Computed values

[r2SCAN with hybrid band edges] amorphous Zr0.9Mg0.1O1.9 on monolayer MoS2 (remark: a learned potential made the glass; this method failed its lab check): conduction-band edge of Zr0.9Mg0.1O1.9 above that of MoS2 = 2.022 eV, valence-band edge of MoS2 above that of Zr0.9Mg0.1O1.9 = 1.409 eV
[r2SCAN with HSE06 band edges] Lu3Si5/6H-SiC(000-1) Schottky junction (remark: this method failed its lab check): n-type Schottky barrier = 1.64 eV, p-type Schottky barrier = 1.27 eV
[r2SCAN with HSE06 band edges] TaSi2/6H-SiC(0001) Schottky junction (remark: this method failed its lab check): n-type Schottky barrier = 1.43 eV, p-type Schottky barrier = 1.48 eV; vs experiment: TaSi2 on SiC (6H): Schottky barrier for electrons = 0.71 eV (n-type, as-deposited, Au/Ta-Si-N overlayers, ideality 1.55)
[r2SCAN+rVV10 with HSE06 band edges] HfO2(010) [Pbca] covered by cubic HfN(100) (remark: this method failed a lab check: a barrier's change between two metals on one substrate): n-type Schottky barrier = 1.14 eV, p-type Schottky barrier = 4.87 eV
[r2SCAN with HSE06 band edges] TaSi2/Si(001) Schottky junction, with interfacial Er (remark: this method failed its lab check; 4f levels left out): n-type Schottky barrier = 0.47 eV, p-type Schottky barrier = 0.65 eV
[r2SCAN+rVV10 with HSE06 band edges] Al(001) in contact with anatase-structured TiO2(101): n-type Schottky barrier = 0.06 eV
[r²SCAN] Pt substituting for Ti at the C54-TiSi2(111)/Si(001) interface, 1.12×10¹⁴ atoms/cm² (remark: another sort of site lies lower; an idealized interface; this method failed its lab check): electron injection barrier at the contact = 0.49 eV, Schottky barrier height to p-type material, φBp = 0.29 eV
[r2SCAN+rVV10 with HSE06 band edges] tetragonal LaCuOSe(101) covered by monoclinic Pd7Se2(001) (remark: this method failed a lab check: a barrier's change between two metals on one substrate): n-type Schottky barrier = 1.86 eV, p-type Schottky barrier = 0.76 eV
[r2SCAN+rVV10 with HSE06 band edges] Pbcn Mo2C(010) on R-3m B6P(10-11) (remark: this method failed a lab check: a barrier's change between two metals on one substrate): n-type Schottky barrier = 1.42 eV, p-type Schottky barrier = 1.78 eV
[r2SCAN+rVV10 with HSE06 band edges] rhombohedral LaCuO2(01-12) covered by cubic VN(100) (remark: this method failed a lab check: a barrier's change between two metals on one substrate): n-type Schottky barrier = 1.29 eV, p-type Schottky barrier = 2.53 eV
[r2SCAN with HSE06 band edges] LaSi/Si(001) Schottky junction, with interfacial H (remark: this method failed its lab check): n-type Schottky barrier = 0.24 eV, p-type Schottky barrier = 0.88 eV
[r2SCAN with HSE06 band edges] HfSi/Si(001) Schottky junction, with interfacial Er (remark: this method failed its lab check; 4f levels left out): n-type Schottky barrier = 0.38 eV, p-type Schottky barrier = 0.74 eV
[r2SCAN+rVV10 with HSE06 band edges] monolayer SnS on Mg(0001) (remark: this method failed a lab check: a barrier's change between two contacts, against spectra): n-type Schottky barrier = 0.645 eV, p-type Schottky barrier = 1.493 eV
[r2SCAN+rVV10 with HSE06 band edges] rhombohedral CuAlO2(11-20) covered by tetragonal TiAl3(112) (remark: this method failed a lab check: a barrier's change between two metals on one substrate): n-type Schottky barrier = 1.61 eV, p-type Schottky barrier = 1.89 eV
[r2SCAN+rVV10 with HSE06 band edges] NbSe2/monolayer GaSe junction (remark: this method failed a lab check: a barrier's change between two contacts, against spectra): n-type Schottky barrier = 2.129 eV, p-type Schottky barrier = 0.859 eV
[r2SCAN+rVV10 with HSE06 band edges] NiTe2/monolayer InSe junction (remark: this method failed a lab check: a barrier's change between two contacts, against spectra): n-type Schottky barrier = 0.521 eV, p-type Schottky barrier = 1.891 eV
[r2SCAN+rVV10 with HSE06 band edges] cubic ZnS(110) covered by tetragonal W2B(101) (remark: this method failed a lab check: a barrier's change between two metals on one substrate): n-type Schottky barrier = 1.21 eV, p-type Schottky barrier = 2.19 eV
[r2SCAN with HSE06 band edges] Pd3Pb/GaN(10-10) Schottky junction (remark: this method failed its lab check): n-type Schottky barrier = 1.69 eV, p-type Schottky barrier = 1.46 eV
[r2SCAN with HSE06 band edges] MoSi2/BAs(110) Schottky junction (remark: this method failed a lab check: a barrier's change between two contacts on one III–V crystal; this method failed a lab check: a barrier's change between two nitrides or other such compounds on Si or Ge): n-type Schottky barrier = 1.60 eV, p-type Schottky barrier = 0.16 eV
[r2SCAN+rVV10 with HSE06 band edges] Cu(001) in contact with BaO(001): n-type Schottky barrier = 1.25 eV
[r2SCAN+rVV10 with HSE06 band edges] Ni(001) in contact with anatase-structured TiO2(101): n-type Schottky barrier = 0.22 eV; vs experiment: Ni on TiO2 (rutile): Schottky barrier for electrons = 1.1 eV (film, 298 K, effective barrier, thermally grown oxide on Ti, current-voltage)
[r2SCAN with hybrid band edges] GaN channel with an a-TbYO3 dielectric (remark: a learned potential made the glass; this method failed a lab check: barrier for electrons; 4f levels left out): conduction-band edge of TbYO3 above that of GaN = 1.404 eV
[r2SCAN+rVV10 with HSE06 band edges] TiN(001) in contact with corundum-structured Al2O3(01−12): n-type Schottky barrier = 3.43 eV
[r2SCAN with HSE06 band edges] Rh2Si/AlAs(001) Schottky junction (remark: this method failed a lab check: a barrier's change between two contacts on one III–V crystal; this method failed a lab check: a barrier's change between two nitrides or other such compounds on Si or Ge): n-type Schottky barrier = 0.90 eV, p-type Schottky barrier = 1.09 eV